First-principles data

Q: What does r2SCAN+rVV10 give for a V_{Co}⁰ center (4-fold site) in tetragonal B2 Co9 Si4 (No. 121) (30-atom simulation cell, with respect to the elemental phases) (remark: doubtful: it includes the strain energy of another functional's geometry)?
A: The defect formation energy is 1.52 eV.

Task: estimate the PBEsol+SOC result for a cubic intermetallic PuRu(110) slab (No. 221) (11.7 Å slab) (remark: doubtful).
Answer: E_surf 1.40 J/m²

Q: What does GGA-PBEsol give for an orthorhombic intermetallic BaAg5Zn2(010) slab (No. 71) (11.4 Å slab)?
A: The D(E) averaged from about 0.2 eV below to about 0.2 eV above E_F is 0.412 states/eV per atom.

Q: What does GGA-PBEsol give for a H_{i}⁰ center in trigonal NbTi2C3 (niobium titanium carbide) (No. 164) (24-atom simulation cell, with respect to the elemental phases)?
A: The defect formation energy is 0.96 eV.

Task: estimate the rVV10 result for monoclinic Au2 Cl1 F3 (No. 5).
Answer: ρ 7.554 g cm⁻³, mean distance to the closest neighbouring atom 2.181 Å, mean separation ⟨d⟩ between fluorine and its 2 closest neighbors 2.149 Å and mean separation ⟨d⟩ between chlorine and its 2 closest neighbors 2.389 Å

Task: estimate the GGA-PBEsol result for monoclinic intermetallic PdRh2PtAg2 (No. 12).
Answer: D(E) averaged from about 0.4 eV below to about 0.4 eV above E_F 1.243 states/eV per atom, Hill-averaged shear modulus G_H 74.47 GPa, polycrystalline Young's modulus (Hill) 199.1 GPa, maximum phonon frequency at Γ (simulation cell) 232.4 cm^-1, ΔH_mix relative to RhPtAg (P2/m) and PdRhAg (P2/m) -1.961 meV/atom and isotropic Poisson ratio (VRH) 0.337

Task: estimate the GGA-PBEsol result for the (110) surface of IrNiCuAl (F-43m) (4.1 Å film).
Answer: E_vac − E_F 4.88 eV

Q: What does HSEsol give for hexagonal intermetallic HfIrIn (No. 189)?
A: The calculated E_gap is 0.00 eV.

Q: What does mBEEF give for the (11-20) surface of Rb2NaRhBr6 (P-3m1) (11.0 Å film) (remark: doubtful: it includes the strain energy of another functional's geometry)?
A: The E_surf is 0.17 J/m².

Q: What does MGGAC give for a V_{Al}⁰ center in tetragonal intermetallic TiAl (No. 141) (calculated in a cell of 36 atoms)?
A: The D(E) averaged from about 0.4 eV below to about 0.4 eV above E_F is 0.599 states/eV per atom.

Q: What does GGA-PBEsol give for a (110)-oriented slab of intermetallic Sr2Ni3 (about 9 Å thick, with lanthanum in place of the outermost strontium)?
A: The mean distance to the closest neighbouring atom is 2.499 Å, the distance between the outermost atomic planes is 7.599 Å and the minimum distance d_min from a substitution site to any atom in the rest of the slab is 2.408 Å.

Task: estimate the HSE06 hybrid DFT result for a monoclinic ordered Rb0.2Na0.8I(010) slab (No. 12) (4.6 Å slab).
Answer: calculated direct band gap 4.497 eV

Q: What does PET-OMat-S (machine-learned potential) give for a La_{Tb} center in cubic TbB6 (terbium boride) (No. 221) (substituted fraction x = 1/4)?
A: The substitution energy is -0.98 eV.

Task: estimate the r2SCAN meta-GGA result for a neutral Al interstitial in RuPt2CuAl2 (P-4m2) (24-atom cell).
Answer: maximum host-atom displacement 2.373 Å

Task: estimate the r2SCAN+rVV10 result for a Hf_{Sb} center in monoclinic F2 Fe1 O2 Sb1 (No. 15) (substituted fraction x = 1/6).
Answer: calculated width of the largest electronic gap close to E_F 1.266 eV and calculated HOMO-LUMO gap 0.000 eV

Task: estimate the r2SCAN meta-GGA result for Mg substituting for Sc in ScTi2InC (P2/m) (1 in 6).
Answer: D(E) averaged from about 0.4 eV below to about 0.4 eV above E_F 0.628 states/eV per atom

Q: What does HISS give for monoclinic Mg2C3 (magnesium carbide) (No. 12)?
A: The calculated width of the largest electronic gap close to E_F is 2.649 eV and the calculated HOMO-LUMO gap is 2.649 eV.

Task: estimate the r2SCAN meta-GGA result for tetragonal ScAlV2O8 (scandium aluminum vanadium oxide) (No. 119).
Answer: formation energy per atom -2.88 eV atom⁻¹

Task: estimate the HISS result for a (010) slab of monoclinic ScBi2AlO6 (scandium bismuth aluminum oxide) (No. 14) (5.6 Å slab).
Answer: EA 2.59 eV

Task: estimate the HSE06 hybrid DFT result for orthorhombic S2 Se5 Sr8 Te1 (No. 71).
Answer: ΔH_mix relative to Sr4SSe3 (Cmmm) and Sr4STe3 (Cmmm) 5.394 meV/atom

Task: estimate the PET-OMat-S+D3(BJ) (machine-learned potential) result for a V_{W}⁰ center in monoclinic Mo1 S1 Se3 W1 (No. 11) (24-atom simulation cell, with respect to the elemental phases).
Answer: defect formation energy 4.76 eV

Task: estimate the rev-vdW-DF2 result for a Pd_{Au} center in trigonal intermetallic Au2Zn3 (No. 164) (substituted fraction x = 1/18).
Answer: D(E) averaged from about 0.4 eV below to about 0.4 eV above E_F 0.340 states/eV per atom

Task: estimate the HSE06 hybrid DFT result for a rhombohedral intermetallic Ba2ZnAl(11-20) slab (No. 160) (6.7 Å slab).
Answer: D(E) averaged from about 0.2 eV below to about 0.2 eV above E_F 0.874 states/eV per atom

Task: estimate the HSE06 hybrid DFT result for cubic intermetallic Ti4Ni7AgAl4 (No. 215) (remark: doubtful).
Answer: ΔH_mix relative to TiAg2Al (Fm-3m) and TiNi2Al (Fm-3m) 31.38 meV/atom